DFT results

InGaZnO4 in a low-density amorphous state at 5.24 g/cm³, O atom (bonded to 2 In and 2 Zn; 3.60 Å from the defect) at an O vacancy holding two H (charge 0; as two H on metals; the missing O was bonded to 2 Ga and 1 Zn; nearest metals Zn at 1.7 Å, Ga at 2.0 Å, Ga at 2.7 Å, Zn at 2.8 Å and Zn at 3.5 Å)
functional: r2SCAN
remark: not checked against measurements; a learned potential made the glass; includes a lasting rearrangement of the glass; with the core hole its sign may differ
O 1s BE shift (initial state only) vs. mean O BE of the defect-free film: 0.33 eV
O 1s BE shift (initial state only, same atom, defective minus pristine): 0.21 eV